Computed values

wurtzite gallium(III) nitride (P6<sub>3</sub>mc, hexagonal), Pt substitutional on Ga (PtGa), charge +2, spin 1/2, about Cs symmetry, nucleus: Ga with 4 N at 1.92 to 2.01 Å, 3.28 Å from the atom with the most spin, mean of 2 alike by r2SCAN on HSE06 geometries → ⁶⁹Ga quadrupolar coupling constant C<sub>Q</sub> 23.1 MHz, net unpaired spin inside the atomic Voronoi polyhedron 0.006 electrons
β-gallia (C2/m, monoclinic), S substitutional on O complexed with a N substitutional on O (SO–NO), charge 0, spin 1/2, on the O site with 3 Ga at a mean 1.91 Å and the O site with 3 Ga at a mean 1.87 Å, about C1 symmetry, nucleus: Ga with 3 O at 1.84 to 1.87 Å and 1 N at 1.89 Å, 1.89 Å from the atom with the most spin by HSE06 hybrid DFT (remark: this charge is never the stable one) → ⁶⁹Ga quadrupolar coupling constant C<sub>Q</sub> 15.2 MHz, η 0.81, net unpaired spin inside the atomic Voronoi polyhedron -0.001 electrons, l = 0 projected spin population in the atom's PAW sphere -0.007 electrons, spin-up minus spin-down p occupation in the atom's PAW sphere -0.009 electrons, d contribution to the site's PAW-sphere spin magnetisation 0.009 electrons